Calculations on Ti_i in cubic BAs (space group F-43m) (most stable configuration on the diffusion path) with r²SCAN (remark: not checked against measurements) yield an isotropic principal value of the elastic dipole (positive if it expands the crystal) (charge +1, Fermi level at the valence band top) of 15.5 eV.